Task: estimate the r2SCAN+rVV10 result for the band of the antisymmetric deformation of CH3 bonded to Pt (6 modes per cell) at the reacting site after the step Pt(MeCp)Me3 → C9H15Pt* + H* (Pt(MeCp)Me3 dissociates at a C-H bond of the ring's methyl) on pristine Ir(111) slab (1.0 nm² cell) (remark: not checked against measurements; the product may have lower forms).
Answer: IR intensity per cell with the field normal to the surface 6.6 km/mol

Q: What does r2SCAN+rVV10 give for the band of the bend of OH bonded to Si (mixed with the Si-O stretch of OH bonded to Si; the lower in wavenumber of 2 such; one mode per cell) at the reacting site before the step O-HfCl3* + iPrOH → O-HfCl2(OiPr)* + HCl (earlier: HfCl4 binds at O-H and loses Cl as HCl) on α-cristobalite SiO2(101) with a single-silanol density of 4.9 nm⁻² (1.6 nm² cell) (remark: not checked against measurements)?
A: The IR intensity per cell with the field normal to the surface is 98 km/mol.

Task: estimate the r2SCAN+rVV10 result for the band of the umbrella of CH3 bonded to O (one mode per cell) at the reacting site before the step OMe* → H2C=O* + H* (earlier: OMe is adsorbed alone) on pristine Ru(0001) slab (1.0 nm² cell) (remark: not checked against measurements).
Answer: IR intensity per cell with the field normal to the surface 0.6 km/mol

Q: What does PBEsol give for the band of the bend of GeH bonded to Ge and two Si (2 modes per cell) at the reacting site after the step SiH2* → SiH* + H* (bridging neighbouring atoms of two dimers in one row (Ge and Ge)) on otherwise clean Si(001)-2×1, with its top layer of Ge (2.4 nm² cell) (remark: not checked against measurements; the product may have lower forms; rough, from few k-points)?
A: The IIR per cell (in-plane, x + y) is 590 km/mol.

Task: estimate the r2SCAN+rVV10 result for the band of the O-H stretch of hydrogen-bonded OH bonded to Al and Hf (one mode per cell) at the reacting site after the step O-H* + Hf(NMe2)4 → O-Hf(NMe2)3* + HNMe2 on AlN(10-10) with all Al on-top sites singly occupied by OH and all N on-top sites by H (0.9 nm² cell) (remark: not checked against measurements; noisy force constants; the product may have lower forms).
Answer: IR intensity per cell with the field normal to the surface 0.3 km/mol

Task: estimate the r2SCAN+rVV10 result for the band of the Si-N stretch of N bonded to two C and Si (mixed with the symmetric N-C stretch of CH3 bonded to N; one mode per cell) at the reacting site before the step O-H* + O-SiMe2(NMe2)* → (O)2SiMe2* + HNMe2 (earlier: SiMe2(NMe2)2 binds at O-H and loses NMe2 as HNMe2) on amorphous InGaZnO4 slab bearing 6.9 OH per square nanometer of surface (1.2 nm² cell) (remark: not checked against measurements; one small patch, and a learned potential made the glass).
Answer: IR intensity per cell with the field normal to the surface 7.4 km/mol

Task: estimate the r2SCAN+rVV10 result for the band of the Si-N stretch of NH2 bonded to Si (mixed with the motion of the slab's own bonds; the higher in wavenumber of 2 such; one mode per cell) at the reacting site after the step N-H* + HfCl4 → N-HfCl3* + HCl on amorphous Si3N4 with surface NH2 (4.3 nm⁻²) and NH (4.3 nm⁻²) (1.2 nm² cell) (remark: not checked against measurements; one small patch, and a learned potential made the glass; the product may have lower forms).
Answer: IR intensity per cell with the field normal to the surface 10 km/mol

Task: estimate the r2SCAN+rVV10 result for the band of the torsion of CH3 bonded to Si (mixed with the skeletal bend at OH bonded to two Al; skeletal bend at Al bonded to six O; 4 modes per cell) at the reacting site before the step O-SiMe3* + AlMe3 → O-AlMe2* + SiMe4 (earlier: SiMe3(NMe2) binds at O-H and loses NMe2 as HNMe2) on surface-hydroxylated α-Al2O3(0001) with bridge-bonded OH at an areal density of 15.3 nm⁻² (1.4 nm² cell) (remark: not checked against measurements; less sure, as it couples to atoms that were held).
Answer: IR intensity per cell with the field normal to the surface 12 km/mol

Q: What does PBEsol give for the band of the Mo-O stretch of O bonded to three Hf and Mo (mixed with the Mo-O stretch of OH bonded to Hf and Mo; Hf-O stretch of O bonded to three Hf and Mo; one mode per cell) at the reacting site after the step O-MoF5* + H2O → O-MoF4(OH)* + HF (earlier: MoF6 binds at O-H and loses F as HF) on (-111) facet of monoclinic HfO2 hydroxylated to 2.3 terminal and 2.3 bridging OH sites per nm² (1.3 nm² cell) (remark: not checked against measurements; other bonds also changed, which the equation doesn't show; the product may have lower forms; rough, from few k-points)?
A: The IIR per cell (in-plane, x + y) is 39 km/mol.

Q: What does rev-vdW-DF2 give for the band of the wag of SH2 bonded to Zn (the lower in wavenumber of 2 such; one mode per cell) at the reacting site before the step S-H* + MoO2Cl2 → S-MoO2Cl* + HCl on zinc-blende ZnS(110), with one H2S for each top Zn, a third of them split into SH and H (1.2 nm² cell) (remark: not checked against measurements)?
A: The IR intensity per cell with the field normal to the surface is 0.7 km/mol.

Q: What does r2SCAN+rVV10 give for the band of the skeletal bend at CH bonded to two C and Co (the higher in wavenumber of 2 such; 2 modes per cell) at the reacting site after the step aniline → NHPh* + H* (aniline dissociates at a bond to H) on bare Co(0001) (0.8 nm² cell) (remark: not checked against measurements; the product may have lower forms)?
A: The IR intensity per cell with the field normal to the surface is 0.5 km/mol.

Task: estimate the PBEsol result for the band of the umbrella of CH3 bonded to C (2 modes per cell) at the reacting site after the step AlMe2(OiPr) → AlMe(OiPr)* + Me* on pristine Mo(110) slab (1.1 nm² cell) (remark: not checked against measurements; the product may have lower forms).
Answer: IR intensity per cell with the field normal to the surface 9.4 km/mol

Q: What does PBEsol give for the band of the symmetric P-H stretch of PH2 bonded to Ge (one mode per cell) at the reacting site after the step PH3(g) → PH2* + H* (at the two atoms of one dimer (bare Ge and bare Ge)) on clean, 2×1-reconstructed (001) face of germanium (2.6 nm² cell) (remark: not checked against measurements; the product may have lower forms)?
A: The IR intensity per cell with the field normal to the surface is 1.3 km/mol.

Q: What does PBEsol give for the band of the bend of OH bonded to three La (the 3rd highest in wavenumber of 4 such; 2 modes per cell) at the reacting site before the step O-H* + HfCl4 → O-HfCl3* + HCl on hydroxylated h-La2O3(0001) slab carrying 10.0 OH groups per nm² (1.2 nm² cell) (remark: not checked against measurements; one of several forms of this termination; rough, from few k-points)?
A: The IIR per cell (in-plane, x + y) is 270 km/mol.